Relaxed structures from a DFT study of TiSi2 (P6222); C40 structure, in tension along [10-10]

They can include metastable forms, forms that only their symmetry keeps from distorting, and reference structures, such as a clean host or a free molecule. Many lattices were held, and may come from another functional.

The crystal (TiSi2), relaxed in r2SCAN with its tensile strain held at 1% and its other strains free:
{"group": "C222", "cell": {"a": 4.7, "b": 8.233, "c": 6.553}, "sites": [["Si", "4h", 0, 0.1614, 0.5], ["Si", "8l", 0.2423, 0.0805, 0.1666], ["Ti", "2c", 0, 0.5, 0.5], ["Ti", "4k", 0.25, 0.25, 0.8338]]}

The crystal (TiSi2), relaxed in r2SCAN with its tensile strain held at 2.5% and its other strains free:
{"group": "C222", "cell": {"a": 4.691, "b": 8.356, "c": 6.544}, "sites": [["Si", "4h", 0, 0.1612, 0.5], ["Si", "8l", 0.2423, 0.08, 0.1665], ["Ti", "2c", 0, 0.5, 0.5], ["Ti", "4k", 0.25, 0.25, 0.8346]]}

The crystal (TiSi2), relaxed in r2SCAN with its tensile strain held at 5% and its other strains free:
{"group": "C222", "cell": {"a": 4.677, "b": 8.559, "c": 6.531}, "sites": [["Si", "4h", 0, 0.3394, 0.5], ["Si", "8l", 0.2424, 0.4205, 0.8337], ["Ti", "2d", 0, 0, 0.5], ["Ti", "4k", 0.25, 0.25, 0.1643]]}

The crystal (TiSi2), relaxed in r2SCAN with its tensile strain held at 7.5% and its other strains free:
{"group": "C222", "cell": {"a": 4.662, "b": 8.763, "c": 6.516}, "sites": [["Si", "4h", 0, 0.1594, 0.5], ["Si", "8l", 0.2426, 0.0792, 0.1661], ["Ti", "2c", 0, 0.5, 0.5], ["Ti", "4k", 0.25, 0.25, 0.8368]]}

The crystal (TiSi2), relaxed in r2SCAN with its tensile strain held at 10% and its other strains free:
{"group": "C222", "cell": {"a": 4.644, "b": 8.967, "c": 6.499}, "sites": [["Si", "4h", 0, 0.1572, 0.5], ["Si", "8l", 0.2432, 0.0793, 0.1657], ["Ti", "2c", 0, 0.5, 0.5], ["Ti", "4k", 0.25, 0.25, 0.8379]]}

The crystal (TiSi2), relaxed in r2SCAN with its tensile strain held at 15% and its other strains free:
{"group": "C222", "cell": {"a": 4.639, "b": 9.374, "c": 6.418}, "sites": [["Si", "4h", 0, 0.141, 0.5], ["Si", "8l", 0.2486, 0.4172, 0.1616], ["Ti", "2c", 0, 0.5, 0.5], ["Ti", "4k", 0.25, 0.25, 0.8363]]}

The crystal (TiSi2), relaxed in r2SCAN with its tensile strain held at 12.5% and its other strains free:
{"group": "C222", "cell": {"a": 4.633, "b": 9.171, "c": 6.477}, "sites": [["Si", "4h", 0, 0.1511, 0.5], ["Si", "8l", 0.2456, 0.08, 0.1644], ["Ti", "2c", 0, 0.5, 0.5], ["Ti", "4k", 0.25, 0.25, 0.8381]]}

The crystal (TiSi2), relaxed in PBEsol with its tensile strain held at 1% and its other strains free:
{"group": "C222", "cell": {"a": 4.679, "b": 8.199, "c": 6.538}, "sites": [["Si", "4h", 0, 0.1627, 0.5], ["Si", "8l", 0.2441, 0.0812, 0.1666], ["Ti", "2c", 0, 0.5, 0.5], ["Ti", "4k", 0.25, 0.25, 0.8338]]}

The crystal (TiSi2), relaxed in PBEsol with its tensile strain held at 2.5% and its other strains free:
{"group": "C222", "cell": {"a": 4.669, "b": 8.321, "c": 6.529}, "sites": [["Si", "4h", 0, 0.1627, 0.5], ["Si", "8l", 0.2442, 0.0808, 0.1665], ["Ti", "2c", 0, 0.5, 0.5], ["Ti", "4k", 0.25, 0.25, 0.8345]]}

The crystal (TiSi2), relaxed in PBEsol with its tensile strain held at 5% and its other strains free:
{"group": "C222", "cell": {"a": 4.651, "b": 8.524, "c": 6.517}, "sites": [["Si", "4h", 0, 0.1625, 0.5], ["Si", "8l", 0.2442, 0.0805, 0.1663], ["Ti", "2c", 0, 0.5, 0.5], ["Ti", "4k", 0.25, 0.25, 0.8357]]}

The crystal (TiSi2), relaxed in PBEsol with its tensile strain held at 7.5% and its other strains free:
{"group": "C222", "cell": {"a": 4.633, "b": 8.727, "c": 6.501}, "sites": [["Si", "4h", 0, 0.1621, 0.5], ["Si", "8l", 0.2445, 0.0805, 0.166], ["Ti", "2c", 0, 0.5, 0.5], ["Ti", "4k", 0.25, 0.25, 0.8369]]}

The crystal (TiSi2), relaxed in PBEsol with its tensile strain held at 10% and its other strains free:
{"group": "C222", "cell": {"a": 4.616, "b": 8.93, "c": 6.482}, "sites": [["Si", "4h", 0, 0.1611, 0.5], ["Si", "8l", 0.2451, 0.0808, 0.1657], ["Ti", "2c", 0, 0.5, 0.5], ["Ti", "4k", 0.25, 0.25, 0.8381]]}

The crystal (TiSi2), relaxed in PBEsol with its tensile strain held at 12.5% and its other strains free:
{"group": "C222", "cell": {"a": 4.601, "b": 9.133, "c": 6.46}, "sites": [["Si", "4h", 0, 0.1592, 0.5], ["Si", "8l", 0.2462, 0.0813, 0.1651], ["Ti", "2c", 0, 0.5, 0.5], ["Ti", "4k", 0.25, 0.25, 0.8392]]}

The crystal (TiSi2), relaxed in PBEsol with its tensile strain held at 17.5% and its other strains free:
{"group": "C222", "cell": {"a": 4.61, "b": 9.538, "c": 6.339}, "sites": [["Si", "4h", 0, 0.3593, 0.5], ["Si", "8l", 0.2411, 0.0876, 0.8395], ["Ti", "2d", 0, 0, 0.5], ["Ti", "4k", 0.25, 0.25, 0.1643]]}

The crystal (TiSi2), relaxed in PBEsol with its tensile strain held at 16.25% and its other strains free:
{"group": "C222", "cell": {"a": 4.597, "b": 9.437, "c": 6.387}, "sites": [["Si", "4h", 0, 0.1461, 0.5], ["Si", "8l", 0.2454, 0.4146, 0.1619], ["Ti", "2c", 0, 0.5, 0.5], ["Ti", "4k", 0.25, 0.25, 0.8374]]}

The crystal (TiSi2), relaxed in PBEsol with its tensile strain held at 15% and its other strains free:
{"group": "C222", "cell": {"a": 4.588, "b": 9.335, "c": 6.428}, "sites": [["Si", "4h", 0, 0.1533, 0.5], ["Si", "8l", 0.2497, 0.0831, 0.1636], ["Ti", "2c", 0, 0.5, 0.5], ["Ti", "4k", 0.25, 0.25, 0.8391]]}

The crystal (TiSi2), relaxed in PBEsol with its tensile strain held at 15.93% and its other strains free:
{"group": "C222", "cell": {"a": 4.578, "b": 9.411, "c": 6.416}, "sites": [["Si", "4h", 0, 0.3454, 0.5], ["Si", "8l", 0.2493, 0.417, 0.8363], ["Ti", "2d", 0, 0, 0.5], ["Ti", "4k", 0.25, 0.25, 0.1602]]}

The crystal (TiSi2), relaxed in PBEsol with its tensile strain held at 15.62% and its other strains free:
{"group": "C222", "cell": {"a": 4.588, "b": 9.386, "c": 6.413}, "sites": [["Si", "4h", 0, 0.1508, 0.5], ["Si", "8l", 0.249, 0.4161, 0.163], ["Ti", "2c", 0, 0.5, 0.5], ["Ti", "4k", 0.25, 0.25, 0.8386]]}

The crystal (TiSi2), relaxed in RPBE with its tensile strain held at 1% and its other strains free:
{"group": "C222", "cell": {"a": 4.749, "b": 8.319, "c": 6.62}, "sites": [["Si", "4h", 0, 0.1618, 0.5], ["Si", "8l", 0.2429, 0.0807, 0.1666], ["Ti", "2c", 0, 0.5, 0.5], ["Ti", "4k", 0.25, 0.25, 0.8338]]}

The crystal (TiSi2), relaxed in RPBE with its tensile strain held at 2.5% and its other strains free:
{"group": "C222", "cell": {"a": 4.739, "b": 8.443, "c": 6.611}, "sites": [["Si", "4h", 0, 0.1617, 0.5], ["Si", "8l", 0.243, 0.0803, 0.1665], ["Ti", "2c", 0, 0.5, 0.5], ["Ti", "4k", 0.25, 0.25, 0.8346]]}

The crystal (TiSi2), relaxed in RPBE with its tensile strain held at 5% and its other strains free:
{"group": "C222", "cell": {"a": 4.721, "b": 8.649, "c": 6.598}, "sites": [["Si", "4h", 0, 0.1615, 0.5], ["Si", "8l", 0.2429, 0.0799, 0.1663], ["Ti", "2c", 0, 0.5, 0.5], ["Ti", "4k", 0.25, 0.25, 0.8356]]}

The crystal (TiSi2), relaxed in RPBE with its tensile strain held at 7.5% and its other strains free:
{"group": "C222", "cell": {"a": 4.707, "b": 8.855, "c": 6.581}, "sites": [["Si", "4h", 0, 0.1609, 0.5], ["Si", "8l", 0.243, 0.0797, 0.1662], ["Ti", "2c", 0, 0.5, 0.5], ["Ti", "4k", 0.25, 0.25, 0.8369]]}

The crystal (TiSi2), relaxed in RPBE with its tensile strain held at 10% and its other strains free:
{"group": "C222", "cell": {"a": 4.687, "b": 9.061, "c": 6.568}, "sites": [["Si", "4h", 0, 0.1598, 0.5], ["Si", "8l", 0.2433, 0.0799, 0.1659], ["Ti", "2c", 0, 0.5, 0.5], ["Ti", "4k", 0.25, 0.25, 0.8381]]}

The crystal (TiSi2), relaxed in RPBE with its tensile strain held at 12.5% and its other strains free:
{"group": "C222", "cell": {"a": 4.673, "b": 9.267, "c": 6.542}, "sites": [["Si", "4h", 0, 0.1577, 0.5], ["Si", "8l", 0.2443, 0.0802, 0.1655], ["Ti", "2c", 0, 0.5, 0.5], ["Ti", "4k", 0.25, 0.25, 0.8392]]}

The crystal (TiSi2), relaxed in RPBE with its tensile strain held at 15% and its other strains free:
{"group": "C222", "cell": {"a": 4.677, "b": 9.473, "c": 6.487}, "sites": [["Si", "4h", 0, 0.1446, 0.5], ["Si", "8l", 0.2487, 0.4168, 0.1623], ["Ti", "2c", 0, 0.5, 0.5], ["Ti", "4k", 0.25, 0.25, 0.837]]}

The crystal (TiSi2), relaxed in RPBE with its tensile strain held at 14.53% and its other strains free:
{"group": "C222", "cell": {"a": 4.671, "b": 9.434, "c": 6.508}, "sites": [["Si", "4h", 0, 0.1475, 0.5], ["Si", "8l", 0.2494, 0.0823, 0.1631], ["Ti", "2c", 0, 0.5, 0.5], ["Ti", "4k", 0.25, 0.25, 0.8378]]}

The crystal (TiSi2), relaxed in RPBE with its tensile strain held at 14.07% and its other strains free:
{"group": "C222", "cell": {"a": 4.669, "b": 9.396, "c": 6.519}, "sites": [["Si", "4h", 0, 0.15, 0.5], ["Si", "8l", 0.2481, 0.0816, 0.1637], ["Ti", "2c", 0, 0.5, 0.5], ["Ti", "4k", 0.25, 0.25, 0.8383]]}

The crystal (TiSi2), relaxed in RPBE with its tensile strain held at 13.61% and its other strains free:
{"group": "C222", "cell": {"a": 4.67, "b": 9.358, "c": 6.527}, "sites": [["Si", "4h", 0, 0.1517, 0.5], ["Si", "8l", 0.2473, 0.0812, 0.1641], ["Ti", "2c", 0, 0.5, 0.5], ["Ti", "4k", 0.25, 0.25, 0.8385]]}

The crystal (TiSi2), relaxed in RPBE with its tensile strain held at 13.15% and its other strains free:
{"group": "C222", "cell": {"a": 4.671, "b": 9.32, "c": 6.534}, "sites": [["Si", "4h", 0, 0.1536, 0.5], ["Si", "8l", 0.2462, 0.081, 0.1646], ["Ti", "2c", 0, 0.5, 0.5], ["Ti", "4k", 0.25, 0.25, 0.8386]]}

The crystal (TiSi2), relaxed in RPBE with its tensile strain held at 14.77% and its other strains free:
{"group": "C222", "cell": {"a": 4.673, "b": 9.454, "c": 6.5}, "sites": [["Si", "4h", 0, 0.1464, 0.5], ["Si", "8l", 0.2498, 0.4172, 0.1628], ["Ti", "2c", 0, 0.5, 0.5], ["Ti", "4k", 0.25, 0.25, 0.8375]]}
